DFT results

gas-phase dissociative electron attachment e⁻ + CH2=NH → CH2 + NH⁻, parent molecule: methanimine by CCSD(T)//ωB97X-D3(BJ) (remark: not checked against measurements) => thermochemical threshold at 0 K 6.37 eV
electron-impact cracking of HfF₂(OH) gas to HfF₂⁺ + OH + 2e⁻ by r2SCAN-D4//ωB97X-D3(BJ) (remark: not checked against measurements) => thermochemical threshold at 0 K 13.19 eV
the gas-phase dissociative ionization e⁻ + AcOMe → OAc⁺ (rearranged) + CH3 + 2 e⁻, parent molecule: methyl acetate by B2GP-PLYP-D3(BJ)//ωB97X-D3(BJ) (remark: this method's mean absolute error is over its lab check's limit) => thermochemical threshold at 0 K 11.23 eV
MoHCl₄⁺ (rearranged) + H + 2e⁻ channel in the electron ionization of gas-phase MoH₂Cl₄ by B2GP-PLYP-D3(BJ)//ωB97X-D3(BJ) (remark: not checked against measurements; the neutral has a lower form) => thermochemical threshold at 0 K 9.75 eV
gas-phase dissociative ionization e⁻ + Ru(acac)(CO) → Ru(CO) + acac⁺ (rearranged) + 2 e⁻, acac: acetylacetonato by ωB97M-V//ωB97X-D3(BJ) (remark: not checked against measurements) => thermochemical threshold at 0 K 12.09 eV
dipolar dissociation (DD) channel e⁻ + Si₂H₅(NiPr₂) → [SiH₃]⁻ + [SiH₂(NiPr₂)]⁺ + e⁻ (gas phase), parent molecule: (diisopropylamino)disilane by PBE0-D3(BJ)//ωB97X-D3(BJ) (remark: not checked against measurements) => thermochemical threshold at 0 K 7.79 eV
the gas-phase dissociative electron attachment e⁻ + LaCl2(OMe) → LaCl2⁻ + OCH3 by B2GP-PLYP-D3(BJ)//ωB97X-D3(BJ) (remark: not checked against measurements) => thermochemical threshold at 0 K 3.69 eV
gas-phase dissociative ionization e⁻ + Cu(vtms) → Cu⁺ + SiMe3(vinyl) + 2 e⁻, vtms: vinyltrimethylsilane by PBE0-D3(BJ)//ωB97X-D3(BJ) (remark: not checked against measurements) => thermochemical threshold at 0 K 8.39 eV
gas-phase dissociative ionization e⁻ + Cu(OH)(Me-amd) → Cu(OH) + Me-amd⁺ (rearranged) + 2 e⁻, Me-amd: N,N'-dimethylacetamidinato by r2SCAN-D4//ωB97X-D3(BJ) (remark: not checked against measurements) => thermochemical threshold at 0 K 11.22 eV
loss of H⁻ from CHBr₂ on gas-phase electron attachment to leave neutral CBr₂ by PBE0-D3(BJ)//ωB97X-D3(BJ) (remark: not checked against measurements) => thermochemical threshold at 0 K 3.24 eV
gas-phase ion-pair formation e⁻ + Mo(NtBu)Cl → MoCl⁻ + NtBu⁺ (rearranged) + e⁻ by ωB97M-V//ωB97X-D3(BJ) (remark: not checked against measurements; a ground state's spin is unsure) => thermochemical threshold at 0 K 9.37 eV
dissociative ionization of gaseous FeH₂(CO)₂ into FeH(CO)₂ + H⁺ + 2 e⁻ by electron impact by CCSD(T)//ωB97X-D3(BJ) (remark: not checked against measurements; some of this molecule's thresholds have a large triples correction; a ground state's spin is unsure) => thermochemical threshold at 0 K 16.24 eV
gas-phase dissociative electron attachment e⁻ + GaH2(OiPr) → GaH(OiPr) + H⁻ by B2GP-PLYP-D3(BJ)//ωB97X-D3(BJ) (remark: not checked against measurements) => thermochemical threshold at 0 K 2.80 eV
dissociative electron attachment to gas-phase NbOCl₂ yielding NbCl₂⁻ + O by ωB97M-V//ωB97X-D3(BJ) (remark: not checked against measurements; a ground state's spin is unsure) => thermochemical threshold at 0 K 5.75 eV
the gas-phase ion-pair formation e⁻ + AlF3(C2H4) → AlF3⁻ + C2H4⁺ + e⁻ by CCSD(T)//ωB97X-D3(BJ) (remark: not checked against measurements) => thermochemical threshold at 0 K 10.20 eV
dissociative electron attachment to gas-phase BFBr₂ yielding BFBr⁻ + Br by CCSD(T)//ωB97X-D3(BJ) (remark: not checked against measurements) => thermochemical threshold at 0 K 2.55 eV
the gas-phase dissociative electron attachment e⁻ + Ga(allyl)Me → GaMe + allyl⁻ by B2GP-PLYP-D3(BJ)//ωB97X-D3(BJ) (remark: not checked against measurements) => thermochemical threshold at 0 K 0.37 eV
gas-phase dissociative electron attachment e⁻ + Ru(CO)4(NMe3) → Ru(CO)4⁻ + NMe3 by B2GP-PLYP-D3(BJ)//ωB97X-D3(BJ) (remark: not checked against measurements) => thermochemical threshold at 0 K -0.78 eV
gas-phase dissociative ionization e⁻ + TiCpCl2 → TiCpCl⁺ + Cl + 2 e⁻ by B2GP-PLYP-D3(BJ)//ωB97X-D3(BJ) (remark: not checked against measurements) => thermochemical threshold at 0 K 11.21 eV
formation of the Ir(NH₂)⁺/Cl⁻ ion pair in electron collisions with free IrCl(NH₂) molecules by PBE0-D3(BJ)//ωB97X-D3(BJ) (remark: not checked against measurements; a ground state's spin is unsure) => thermochemical threshold at 0 K 8.37 eV
O-atom loss on electron ionization of gaseous VOBr₂ (products: VBr₂⁺ + O + 2 e⁻) by PBE0-D3(BJ)//ωB97X-D3(BJ) (remark: not checked against measurements) => thermochemical threshold at 0 K 14.34 eV
formation of the GaCl₂⁺/H⁻ ion pair in electron collisions with free GaHCl₂ molecules by r2SCAN-D4//ωB97X-D3(BJ) (remark: not checked against measurements) => thermochemical threshold at 0 K 10.76 eV
loss of O⁻ from ReO₂Cl on gas-phase electron attachment to leave neutral ReOCl by r2SCAN-D4//ωB97X-D3(BJ) (remark: not checked against measurements) => thermochemical threshold at 0 K 5.52 eV
gas-phase ion-pair formation e⁻ + MoO2Cl(NEt2) → MoO2Cl⁻ + NEt2⁺ (rearranged) + e⁻ by ωB97M-V//ωB97X-D3(BJ) (remark: not checked against measurements; a ground state's spin is unsure) => thermochemical threshold at 0 K 6.08 eV
gas-phase dissociative ionization e⁻ + Ni(C2Me2)(CO)3 → Ni(CO)3 + MeC≡CMe⁺ + 2 e⁻, C2Me2: 2-butyne by PBE0-D3(BJ)//ωB97X-D3(BJ) (remark: not checked against measurements; the double hybrid and the other functionals disagree) => thermochemical threshold at 0 K 9.70 eV
gas-phase ion-pair formation e⁻ + GeHMeCl → GeHMe⁺ + Cl⁻ + e⁻ by B2GP-PLYP-D3(BJ)//ωB97X-D3(BJ) (remark: not checked against measurements) => thermochemical threshold at 0 K 7.91 eV
dissociative electron attachment to gas-phase C₂F₅Cl yielding CF₃CFCl⁻ + F, parent molecule: chloropentafluoroethane by r2SCAN-D4//ωB97X-D3(BJ) (remark: not checked against measurements) => thermochemical threshold at 0 K 2.97 eV
dissociative ionization of gaseous RhCl(CO) by electron impact to give RhCl + CO⁺ + 2 e⁻ by PBE0-D3(BJ)//ωB97X-D3(BJ) (remark: not checked against measurements; a ground state's spin is unsure) => thermochemical threshold at 0 K 16.06 eV
gas-phase dissociative ionization e⁻ + HfMeF3 → HfF3⁺ + CH3 + 2 e⁻ by ωB97M-V//ωB97X-D3(BJ) (remark: not checked against measurements) => thermochemical threshold at 0 K 11.50 eV
the gas-phase dissociative ionization e⁻ + MoCl4(NCMe)2 → MoCl4(NCMe)⁺ + MeCN + 2 e⁻, NCMe: acetonitrile by B2GP-PLYP-D3(BJ)//ωB97X-D3(BJ) (remark: not checked against measurements) => thermochemical threshold at 0 K 8.43 eV
Cl-atom loss on electron ionization of gaseous AgCl(CO) (products: Ag(CO)⁺ + Cl + 2 e⁻) by CCSD(T)//ωB97X-D3(BJ) (remark: not checked against measurements) => thermochemical threshold at 0 K 10.72 eV
gas-phase dissociative ionization e⁻ + BMe(NH3) → BMe + NH3⁺ + 2 e⁻ by B2GP-PLYP-D3(BJ)//ωB97X-D3(BJ) (remark: not checked against measurements) => thermochemical threshold at 0 K 10.38 eV